* strontium monosilicide in Pnma: r²SCAN product of resistivity and electron mean free path along the least favourable axis 97.0 ×10⁻¹⁶ Ω m²
* Ir2ZnIn in P4/mmm: r²SCAN number of electrons in occupied 5p states per In atom 2.3, indium 5p band centre (filled states only, Fermi level at zero) -4.55 eV
* Cs2SrCaF6 in P4/mmm: r²SCAN unsigned quadrupole coupling constant (QCC) of Sr 33.3 MHz, max. NQR freq. (Sr) 5.55 MHz, calcium electric field gradient (V_zz) -2.51 ×10²¹ V/m², η_Q(Ca) 0.00, unsigned quadrupole coupling constant (QCC) of Ca 2.48 MHz, max. NQR freq. (Ca) 0.531 MHz
* CaCu3O(PO4)3 in P21/m: r²SCAN largest sphere-integrated spin magnetic moment 0.95 μB, splitting between spin-up and spin-down bands averaged over the top 1 eV of filled states 0.011 eV, average spin splitting in the lowest 1 eV of unoccupied states 0.011 eV, energy change from the most favourable altermagnetic order to the most favourable competing order -0.2 meV per magnetic atom